DFT results

According to GGA-PBEsol, F in an interstitial position in aluminum arsenide (charge -1) has a d(F–As) for the 2nd–5th nearest As atoms of 2.93 Å, a F–As stretching force constant for the 2nd to 5th nearest As atoms of 1.8 eV/Å², a F–As distance (6th nearest As atom) of 3.10 Å and a F–As stretching force constant for the 6th nearest As atom of 1.0 eV/Å².